Calculated properties

According to DFT (r2SCAN), MnFeZrSi2 (I-4m2, no. 119) has an average DOS within approximately ±0.4 eV of the Fermi level of 0.440 states/eV per atom, a spin polarization near the Fermi level of 18.67 % and a highest spin magnetic moment among all atomic sites of 2.845 μB.
At the hybrid DFT (HSE06) level, Li substituting for Pb (site 1 of 2) in MgPb4Se5 (C2/m) (1 in 12) shows a computed largest Eg near the Fermi energy of 1.002 eV and a computed occupied-unoccupied gap of 0.000 eV.
According to rev-vdW-DF2, the (110) surface of YPdAuIn (F-43m) (9.6 Å film) (remark: doubtful: it includes the strain energy of another functional's geometry) has an E_surf of 1.17 J/m2.
According to hybrid DFT (HSE06), a (11-20)-oriented Li2SrSe2 surface (P-3m1, no. 164) (6.4 Å thin film) has an ionization potential (IP) of 5.24 eV.
According to DFT (r2SCAN), a (001)-oriented NbNiAs surface (Pnma, no. 62) (10.8 Å thin film) has a computed VBM–CBM gap of 0.00 eV.
At the HSE06+D3 level, Sn3S3Se2Te (Cm) shows a lattice parameter along the a axis of 19.60 Å, a lattice parameter b of 3.786 Å, a cell parameter along the c axis of 6.324 Å, a density ρ of 5.222 g cm⁻³, a mean nearest-neighbour distance of 2.640 Å and an angle between the a and c axes of the conventional cell of 90.22 °.
According to DFT (PBEsol), NiPdAuZn3 (I4/mmm) has an average DOS within approximately ±0.4 eV of the Fermi level of 0.324 states/eV per atom, a G_VRH of 53.50 GPa, a polycrystalline Young's modulus (Hill) of 144.5 GPa, a largest normal-mode wavenumber at the simulation cell's Brillouin-zone center of 235.5 cm^-1, a Hill-averaged Poisson ratio of 0.350 and a longitudinal sound speed in the polycrystalline material of 4.504 km s⁻¹.
At the PET-MAD-S 1.6 (machine-learned potential) level, YAgAl (P-62m, no. 189) shows an elastic modulus C44 of 52.08 GPa, a Hill-averaged Poisson ratio of 0.275, a longitudinal sound speed in the polycrystalline material of 4.697 km s⁻¹, a transverse sound velocity vt of the polycrystalline aggregate of 2.618 km s⁻¹ and a Debye temperature ΘD from the average sound velocity of 312.6 K.
At the vdW-DF-cx level, neutral Vac_Zr (site 3 of 3) in ZrTaC2 (P3m1, no. 156) (simulation box of 36 atoms) shows an average DOS within approximately ±0.4 eV of the Fermi level of 0.271 states/eV per atom.
At the GLLB-SC level, Ba2TlPCl2 (P-6m2, no. 187) (remark: doubtful) shows a hole conductivity effective mass (directional harmonic mean) of 6.371 m_e.
At the MACE-MPA-0 (machine-learned potential) level, HfNiGe2 (P4/nmm, no. 129) shows a bulk modulus B of 123 GPa.
According to DFT (PBEsol), neutral Mg_Pt in MgZr3Pt2PdAl2 (Cm, no. 8) (simulation box of 27 atoms) has an average DOS within approximately ±0.4 eV of the Fermi level of 0.562 states/eV per atom.
At the r2SCAN+rVV10 level, Mn_Al in RuAl2 (I4/mmm, no. 139) (1 in every 32 substituted) shows a computed occupied-unoccupied gap of 0.000 eV.
According to rev-vdW-DF2, AgAuPdSn (F-43m, no. 216) has an average DOS within approximately ±0.2 eV of the Fermi level of 0.398 states/eV per atom and a mean magnitude of the group velocity on the Fermi surface of 8.256 10⁵ m/s.
According to DFT (PBEsol), LaRu (P63/mmc) has an average DOS within approximately ±0.2 eV of the Fermi level of 0.548 states/eV per atom, a mean magnitude of the group velocity on the Fermi surface of 5.753 10⁵ m/s, a G_VRH of 23.13 GPa, a polycrystalline Young's modulus (Hill) of 64.07 GPa, an elastic modulus C11 of 112.5 GPa and an elastic modulus C12 of 76.96 GPa.
According to DFT (LDA), a (100)-oriented Ti2VSi2Ge surface (Cmmm, no. 65) (10.6 Å thin film) has an average DOS within approximately ±0.2 eV of the Fermi level of 0.692 states/eV per atom.